Simulation summary

GGA-PBEsol run on Ge1 Ni1 Pd1 (space group P4/nmm, tetragonal), Si incorporated on the Ge sublattice (SiGe), 1 of 8 replaced finished: substitution energy = -0.65 eV
rVV10 run on Al1 Au1(1 0 0) surface (space group Pnma, orthorhombic), 9.3-Å-thick slab finished: work function = 4.45 eV
MACE-MPA-0+D3(BJ) (machine-learned potential) run on Cd1 Hg2 Se3 (space group Cc, monoclinic) finished: formation energy = -0.32 eV per atom
r²SCAN run on Ga5 Rh1 Sc1 (space group P4/mmm, tetragonal), neutral Rh-site vacancy (VRh), supercell size: 28 atoms finished: mean outward shift of the defect site's first shell of neighbours = -0.122 Å, largest shift of a host atom = 0.122 Å
HSE12 run on Hg2Zn2STe3 (space group Cm), (010) surface, 8.7 Å film finished: electron affinity = 3.79 eV
HSE06 run on Fe1 Si2 Zr2(1 0 0) surface (space group P4/mbm, tetragonal), 6.1-Å-thick slab (remark: doubtful: it includes the strain energy of another functional's geometry) finished: surface energy = 2.28 J/m²
HSE06 run on Nd1 O2 Rb1 (space group R3̄m, rhombohedral) finished: net magnetic moment = 0.75 μB per atom
HSE12s run on Sr6SeTe5 (space group C2/m), (010) surface, 13.9 Å film finished: ionization potential = 4.71 eV
GAM run on As5 B1 Ga2 In2 (space group I4̄m2, tetragonal), Si incorporated on the B sublattice (SiB), 1 of 5 replaced (remark: doubtful: it includes the strain energy of another functional's geometry) finished: substitution energy = -2.00 eV
GGA-PBEsol run on Co5 Ni3 (space group I4̄m2, tetragonal), Al incorporated on the Co sublattice (AlCo) (next to 6 Co and 6 Ni), 1 of 20 replaced finished: density of states within about 0.4 eV of the Fermi level = 1.085 states/eV per atom, spin polarisation near the Fermi level = -62.43 %, net spin moment of the cell = 37.45 μB, largest spin moment on one atom = 1.725 μB
HSE06 run on RhPt2B (space group Pmmn), neutral Rh vacancy, 32-atom cell finished: density of states within about 0.4 eV of the Fermi level = 0.461 states/eV per atom
HSE06+D3(BJ) run on BiN9 (space group P-1), neutral N vacancy (site 9 of 9), 40-atom cell finished: theoretical widest gap near the Fermi level = 2.044 eV, theoretical gap between filled and empty levels = 0.845 eV, net spin moment of the cell = 1 μB, largest spin moment on one atom = 0.193 μB
r²SCAN run on Al1 Cd2 Pt4 Zn1 (space group Fmm2, orthorhombic) finished: density of states within about 0.4 eV of the Fermi level = 0.235 states/eV per atom, energy of mixing from Pt4Zn3Al and Pt4Cd3Al in the I4/mmm structure = 50.99 meV/atom
GGA-PBEsol run on Ca2Pd4InSb3 (space group P-4m2), neutral Sb vacancy (4-fold site), 30-atom cell finished: density of states within about 0.4 eV of the Fermi level = 0.519 states/eV per atom
r²SCAN run on L12 MnNi₃ finished: density of states within about 0.4 eV of the Fermi level = 0.633 states/eV per atom, spin polarisation near the Fermi level = -27.89 %, largest spin moment on one atom = 3.615 μB [experiment: ordered moment = 3.18 μB (powder, for Mn, ordered, W = 0.905, neutron diffraction)]
PET-OMat-S+D3(BJ) (machine-learned potential) run on Hg1 S3 Zn2 (space group P3m1, trigonal) finished: lowest optical phonon at the zone centre (negative if imaginary) = 33.78 cm⁻¹